Computed values

With LC-ωPBE, we obtain for V_O near the GeO₂/Ge(001) interface (5.1 Å into the amorphous GeO2 from interface 2, total charge 0, reaction: Ge-Ge + a free H atom → Ge• + H-Ge, or a bridge of H) (remark: one path at one site in one model; the start is hardly a minimum; not checked against measurements) a barrier for the forward reaction of 0.04 eV and an energy of reaction (final minus initial state) of -2.34 eV.
Calculations on regular Si–O bond, near-interface, SiO₂ on Si₀.₇₅Ge₀.₂₅(001), strained to Si (0.6 Å into the Si0.75Ge0.25 from interface 1, total charge 0, reaction: Si-O + HF → Si-F + H-O) with HISS (remark: one path at one site in one model; not checked against measurements) yield a barrier for the forward reaction of 1.08 eV, a reverse barrier of 0.47 eV and an energy of reaction (final minus initial state) of 0.61 eV.